{"compound": "cleavage of the InH–Br bond in gas-phase InHBr", "method": "B2GP-PLYP-D3(BJ)//ωB97X-D3(BJ)", "remark": "not checked against measurements", "BDE at 0 K [eV]": 2.20}
{"compound": "MoOCl₄* dissociation to MoCl₄* + O* on H/Mo(110) with 5.3 H atoms/nm²", "system": "cell cross-section 1.12 nm^2", "method": "r2SCAN+rVV10//rev-vdW-DF2", "remark": "the same calculation in rev-vdW-DF2 missed its lab check on clean surfaces' barriers; the saddle has no imaginary mode on a rigid slab", "transition-state energy relative to the gas-phase reactant [eV]": -6.51, "ETS(covered) − ETS(clean), both relative to the gas phase [eV]": 0.10}
{"compound": "gaseous Zr(NEtMe)4", "system": "name: tetrakis(ethylmethylamido)zirconium (TEMAZ)", "method": "ωB97M-V//ωB97X-D3(BJ)", "energy change of the cation on relaxation from the neutral geometry [eV]": -0.71}
{"compound": "(110) facet of CoAl, Al/Co-terminated, with adsorbed CH₂CHCH₂", "system": "cell cross-section 0.91 nm^2", "method": "rev-vdW-DF2", "work function at a coverage of 4.4 per nm² [eV]": 3.82, "average net Bader charge on each adsorbate at 4.4 nm^-2 [e]": -0.58, "work function at a coverage of 6.6 per nm² [eV]": 4.21, "average net Bader charge on each adsorbate at 6.6 nm^-2 [e]": -0.52}
{"compound": "single gas-phase pair of neutral P and Te atoms", "system": "lowest electronic state found, relative to the separated-atom limit", "method": "scalar-relativistic ωB97M-V", "remark": "not checked against measurements", "pair interaction energy at an interatomic distance of 0.6 Å [eV]": 858.2, "pair interaction energy at an interatomic distance of 0.7 Å [eV]": 518.8, "pair interaction energy at an interatomic distance of 0.8 Å [eV]": 318.1, "pair interaction energy at an interatomic distance of 0.9 Å [eV]": 202.7, "pair interaction energy at an interatomic distance of 1 Å [eV]": 134.0, "pair interaction energy at an interatomic distance of 1.1 Å [eV]": 90.62}
{"compound": "amorphous In-Ga-Zn oxide (In:Ga:Zn = 5:1:6)", "system": "O atom (neighbours In at 2.09 Å (which has 4 O), In at 2.31 Å (4 O), In at 2.31 Å (6 O), In at 2.43 Å (6 O); 2.53 Å from the defect) at an O vacancy holding one H (charge +1; as H on metal; the missing O was bonded to 2 In and 2 Zn; nearest metals Zn at 1.9 Å, In at 2.0 Å, In at 2.2 Å, Zn at 2.4 Å and Zn at 3.0 Å)", "method": "r²SCAN", "remark": "such values missed their lab check; a learned potential made the glass; the sign means little, as η is near 1", "¹⁷O quadrupole coupling C_Q (eQV_zz/h) [MHz]": 2.30, "electric field gradient asymmetry parameter": 0.91}
{"compound": "MoF₆ adsorbed on TiN(111) with O occupying all sites of the next N layer", "system": "adsorbed as the whole molecule, 1.08 per square nanometre", "method": "vdW-DF2", "remark": "an idealized termination; a bond of the surface opens", "shortest Mo(adsorbate)-Ti(surface) bond length [Å]": 2.59}
{"compound": "Si₀.₅Ge₀.₅(100)(2×1) at 1 ML H coverage (one H on each dimer atom)", "system": "reaction Ge-H* + HfCl4 → Ge-HfCl3* + HCl, simulation cell cross-section 1.22 nm²", "method": "ωB97M-V//r2SCAN+rVV10", "remark": "not checked against measurements; one random arrangement of the alloy", "reaction energy from the separated reactants to the adsorbed products [eV]": 0.72, "reaction energy between isolated reactants and isolated products [eV]": 1.13, "desorption energy of the gaseous by-product [eV]": 0.41}
{"compound": "TiNiSi-type SnPtLa", "system": "structure optimized with r2SCAN, axes chosen so that c > a > b", "method": "LAK + Boltzmann transport with a constant mean free path", "remark": "the same calculation in r2SCAN missed its lab check; the mean Hall coefficient's sign depends on the scattering that is assumed; so anisotropic that a polycrystal's value can lie far from the mean", "ordinary RH at 295 K (H ∥ a, low-field limit, negative if electron-like) [×10⁻¹⁰ m³/C]": 5.01, "ordinary low-field Hall coefficient RH for B ∥ b at 295 K (negative for electrons) [×10⁻¹⁰ m³/C]": -9.42, "initial slope dρ_H/dB of the ordinary Hall resistivity at 295 K for B ∥ c (negative if electron-like) [×10⁻¹⁰ m³/C]": 4.39, "directional mean of the ordinary Hall coefficient for ωcτ ≪ 1 at 295 K (RH < 0 for electrons) [×10⁻¹⁰ m³/C]": -0.008}
{"compound": "gaseous ReMe⁺", "system": "sextet, cation of: methylrhenium", "method": "ωB97M-V//ωB97X-D3(BJ)", "ΔE_elec (doublet − sextet) [eV]": 0.55}
{"compound": "amorphous In-Ga-Zn oxide (In:Ga:Zn = 3:2:1)", "system": "metal with a share of the trapped electrons at interstitial H (charge -1; with two electrons trapped on metals)", "method": "HSE06 on r2SCAN geometries", "remark": "such values missed their lab check, which had only other elements; a learned potential made the glass; some sites may ionize in a larger cell; most sites include a lasting rearrangement of the glass; most sites are probably less stable than at charge +1", "mean magnitude of the ¹¹⁵In quadrupolar coupling constant C_Q over 15 sites where that atom is In [MHz]": 268, "minimum magnitude of the ¹¹⁵In quadrupolar coupling constant C_Q over 15 In sites [MHz]": 178, "max abs(C_Q) for ¹¹⁵In over 15 sites where that atom is In [MHz]": 400, "standard deviation (1σ) of the magnitude of the ¹¹⁵In quadrupolar coupling constant C_Q over 15 In sites [MHz]": 64, "mean absolute nuclear quadrupole coupling constant C_Q of indium-115 across the 8 sites with 4 bonded oxygen neighbours [MHz]": 289, "mean absolute nuclear quadrupole coupling constant C_Q of indium-115 across the 4 sites with 5 bonded oxygen neighbours [MHz]": 239}
{"compound": "gaseous Ru(C6H6)(chd)", "system": "name: (benzene)(1,3-cyclohexadiene)ruthenium", "method": "binary-encounter-Bethe (BEB) theory on Hartree-Fock orbitals with an ωB97M-V threshold", "remark": "not checked against measurements; Hartree-Fock's electronic state may differ from DFT's", "maximum total EI cross section [Å²]": 33.2, "electron energy at the ionization cross section maximum [eV]": 74}
{"compound": "H₂ adsorbed on Si(111)-(1×1)-H with monolayer H termination of the top Si atoms", "system": "adsorbed as the whole molecule, 0.87 per square nanometre", "method": "HSE06-D3//r2SCAN+rVV10", "remark": "not checked against measurements", "adsorbate binding energy Eb (more negative = stronger binding) [eV]": -0.04}
{"compound": "the reaction Ti(C6H6)2(g) + Si2Cl6(g) + 3 H2(g) → TiSi2(s) + 2 C6H6(g) + 6 HCl(g)", "method": "optB88-vdW//rev-vdW-DF2", "remark": "this method missed its lab check, putting depositions too far uphill", "ΔE_elec of reaction [eV]": 3.26, "reaction free energy at 200 °C with each gas at 1 bar [eV]": 1.17, "reaction free energy at 300 °C with each gas at 1 bar [eV]": 0.74, "reaction free energy at 400 °C with each gas at 1 bar [eV]": 0.31}
{"compound": "rutile TiO2 with 1 Sn for Ti in 8 formula units", "system": "(110) film clamped to the lattice of RuO2, space group Cm, the ideal rutile cell's axes a ≤ b", "method": "PBEsol", "remark": "the same calculation in PBEsol on the r2SCAN+rVV10 structure missed its lab check", "clamped-ion permittivity ε∞,a": 6.89, "high-frequency relative permittivity ε∞ in the b direction": 6.89, "ε^∞_cc": 7.99}
{"compound": "single gas-phase pair of neutral S and Br atoms", "system": "lowest electronic state found, relative to the separated-atom limit", "method": "scalar-relativistic LDA", "remark": "not checked against measurements", "pair interaction energy at an interatomic distance of 1.1 Å [eV]": 66.51, "pair interaction energy at an interatomic distance of 1.2 Å [eV]": 41.61, "pair interaction energy at an interatomic distance of 1.3 Å [eV]": 24.92, "pair interaction energy at an interatomic distance of 1.4 Å [eV]": 13.94, "pair interaction energy at an interatomic distance of 1.5 Å [eV]": 6.836, "pair interaction energy at an interatomic distance of 1.6 Å [eV]": 2.315}